With HSE, we obtain for Sc₆Ga₂N [Fm3̄m] ((001) biaxial strain, ε_∥ = +1%, ε_⊥ = 0) a calculated band gap of 0.00 eV.